NaHgMnCl5 (C2/c)
functional: HSE06
calculated smallest direct gap: 3.22 eV
calculated band gap with SOC: 3.20 eV

K2MgPu3O12 (P-1)
functional: HSE06
calculated smallest direct gap: 2.51 eV

CuNiP2O7 (C2)
functional: HSE06
calculated smallest direct gap: 3.51 eV

Mn3Fe3(PO4)4 (P21)
functional: HSE06
calculated smallest direct gap: 3.97 eV